DFT results

free-standing h-BN monolayer with one B vacancy, the 3 atoms bordering it swapped for O, plus one Cd adatom, landing site, 71 atoms in the sheet supercell
functional: r2SCAN+rVV10
absolute HOMO level on the vacuum scale, atom side: -5.39 eV
LUMO level, with the atom-side vacuum level as zero: -1.07 eV

single Ag atom on unsupported pristine trigonal-prismatic (1H) monolayer WSe2 at 2% equibiaxial tensile strain, landing site, 81 atoms in the sheet supercell
functional: r2SCAN+rVV10
absolute HOMO level on the vacuum scale, atom side: -4.30 eV
LUMO level, with the atom-side vacuum level as zero: -3.96 eV

one Ni atom on free-standing monolayer h-BN with a single B vacancy, at 6% biaxial tension, where it lands, in a periodic sheet of 71 atoms
functional: r2SCAN+rVV10
absolute HOMO level on the vacuum scale, atom side: -6.04 eV
LUMO level, with the atom-side vacuum level as zero: -5.26 eV

single Mg atom on freestanding 1T-HfS2 monolayer with one S vacancy in the top S layer, relaxed adsorption geometry, approach from above, periodic sheet of 47 atoms
functional: HSE06+rVV10 on r2SCAN+rVV10 geometries
remark: the spin state depends on the k-mesh
absolute HOMO level on the vacuum scale, atom side: -4.72 eV
LUMO level, with the atom-side vacuum level as zero: -4.45 eV